* the reaction Zn(C2H5)(hfac)* → Zn(hfac)* + C2H5* on Cu(111), hfac: hexafluoroacetylacetonate: RPBE//rev-vdW-DF2 (remark: the top lies below the separated reactants or products) E<sub>TS</sub> relative to the gas-phase reactant 0.40 eV
* pristine Ru(0001), C atom (in C12H13Ru; bonded to H, 2 C and Ru; C-C 1.44 to 1.52 Å, C-Ru 2.19 Å) of reacted (benzene)(1,3-cyclohexadiene)ruthenium (split into C12H13Ru (on Ru) and H (on Ru)), coverage 0.99 per nm²: r²SCAN ΔSCF on r²SCAN+rVV10 geometries (remark: not checked against measurements; other products may be lower) core-level C 1s binding-energy shift (relative to C bonded to H, 2 C and Ru in gaseous Ru(C6H6)(chd), 1.43, 1.52 and 2.16 Å from its heavy neighbours, after adding the adsorbate-free surface's work function) -0.32 eV, initial-state part of the C 1s shift (relative to C bonded to H, 2 C and Ru in gaseous Ru(C6H6)(chd), 1.43, 1.52 and 2.16 Å from its heavy neighbours, after adding the adsorbate-free surface's work function) 1.91 eV, final-state (screening) part of the C 1s shift (relative to C bonded to H, 2 C and Ru in gaseous Ru(C6H6)(chd), 1.43, 1.52 and 2.16 Å from its heavy neighbours, after adding the adsorbate-free surface's work function) -2.23 eV
* Al(CH<sub>3</sub>)<sub>2</sub>(ads) on (Al,Ni)-terminated NiAl(110) with Cl preadsorbed at 7.5 nm⁻², 0.94 nm² cell: r²SCAN+rVV10//rev-vdW-DF2 (remark: the same calculation in rev-vdW-DF2 missed its lab check on clean surfaces; the layer rearranges into a higher form than its reference, and a lower one may exist) formation energy relative to Al(s), CH<sub>4</sub>(g) and H<sub>2</sub>(g) 0.19 eV, change in adsorption energy relative to the clean surface (positive = weaker binding) 0.01 eV
* hydroxylated α-cristobalite SiO<sub>2</sub>(101) with 4.9 single silanols per nm², reaction O-SiMe3* + O3 → O-SiMe2(CH2-OOOH)* (oxidant's insertion; following O-H* + SiMe3(NMe2) → O-SiMe3* + HNMe2; the grafted Si is bonded to one O of the surface), 1.63 nm² cell: transition-state theory on rev-vdW-DF2//r²SCAN+rVV10 (remark: not checked against measurements; a spin crossing wasn't calculated; one determinant describes ozone poorly) log10 of the surface reaction rate constant in s⁻¹, starting from the adsorbed state, at 300 °C 6.8, log10 of the surface reaction rate constant in s⁻¹, starting from the adsorbed state, at 400 °C 7.6
* wurtzite Zn<sub>0.67</sub>Mg<sub>0.33</sub>O:Ce with 2.08% cation-site substitution and 2.08% of cation sites vacant for charge compensation, stress-free, one quasi-random Zn30Mg16CeO48 cell, single domain: DFT-LDA (remark: the same calculation in r2SCAN+rVV10 missed its lab check) piezoelectric coefficient d<sub>33</sub> 15.0 pm/V, piezoelectric coefficient d<sub>31</sub> -6.6 pm/V, piezoelectric coefficient d<sub>15</sub> -9.8 pm/V, d<sub>33</sub>,f of a substrate-clamped film along the c axis 8.14 pm/V
* bcc Mo(111) roughened by a half-monolayer strip of its own atoms between two straight steps, steps about 11.6 Å apart, 103 Å² surface cell: r2SCAN meta-GGA (remark: not checked against measurements) k∥-conserving fraction of electron reflection 0.46, interband reflection probability of electrons 0.44
* the gas-phase dissociation MoSF4⁺ (rearranged) → MoF4 + S⁺: ωB97M-V//ωB97X-D3(BJ) (remark: not checked against measurements; unsure, as CCSD(T) disagrees) dissociation energy D_0 2.99 eV
* Ir (space group Fm-3m, #225), self-supporting film (orientation (111), thickness 0.67 nm), 3 atomic layers, with 7.8 Cl atoms/nm² adsorbed in an ordered layer on the top face, 300 K, current along [1-21]: PBEsol + non-self-consistent spin-orbit coupling on rescaled r²SCAN geometries (remark: not checked against measurements; the adsorbed atoms are so close that they probably repel and overlap) width-normalized ballistic conductance at ΔE<sub>F</sub> = -0.2 eV 13.7 G₀/nm, width-normalized ballistic conductance at ΔE<sub>F</sub> = -0.1 eV 13.9 G₀/nm, width-normalized ballistic conductance at ΔE<sub>F</sub> = +0.1 eV 13.4 G₀/nm, width-normalized ballistic conductance at ΔE<sub>F</sub> = +0.2 eV 13.2 G₀/nm